Computed values

## HfIrGe (P63mc), neutral Ir vacancy, 36-atom cell, from the pure elements
r2SCAN+SOC results
remark: doubtful: it includes the strain energy of another functional's geometry
energy of formation: 1.86 eV

## gamma-CsPbCl₃, neutral Krᵢ center, 40-atom cell, from the pure elements
r2SCAN+rVV10 results
energy of formation: 0.55 eV

## MoNi14Ge (P4/mmm), neutral Ni vacancy (site 1 of 5), 32-atom cell, from the pure elements
PET-OMat-S (machine-learned potential) results
energy of formation: 1.36 eV

## Zn₃Al₂O₆ (R3m), neutral V_Zn center (site 1 of 3), 44-atom cell, from the pure elements
r2SCAN+rVV10 results
remark: doubtful: it includes the strain energy of another functional's geometry
energy of formation: 6.20 eV